Calculated properties

## Zn$_2$OSe (102) surface (#122), Zn-terminated, with Zn$_2$O$_2$Se$_2$ beneath, from the bulk band edges
HSE results
VBM depth below vacuum: 6.32 eV

## Y3Mg2TiS8 (R-3m), (0001) surface, ending in half a plane of Ti over Mg, from the bulk band edges
HSE results
VBM depth below vacuum: 5.27 eV

## AgCuZnSiTe$_4$ (001) surface (#82), terminated by Cu (out of AgCu), with 2 Te beneath, from the bulk band edges
r2SCAN+rVV10 results
VBM depth below vacuum: 4.59 eV

## 9R-BaRuO$_3$ (10$\bar{1}$1) surface (#166), terminated by half a layer of BaO, with Ba beneath, from the bulk band edges
r²SCAN results
VBM depth below vacuum: 2.92 eV

## Bi2WO6 (Aea2), (100) surface, ending in half a plane of O over O, from the bulk band edges
r²SCAN results
VBM depth below vacuum: 7.31 eV

## DyP$_5$ (010) surface (#11), terminated by half a layer of DyP, with P beneath, from the bulk band edges
HSE results
remark: 4f levels left out
VBM depth below vacuum: 5.08 eV

## Mg$_2$Cd$_2$TeSe$_3$ (001) surface (#5), terminated by half a layer of Cd, with Se beneath, from the bulk band edges
HSE results
VBM depth below vacuum: 6.67 eV

## Cu2InGaS4 (I-4), (101) surface, ending in Cu over S, from the bulk band edges
r²SCAN results
VBM depth below vacuum: 5.23 eV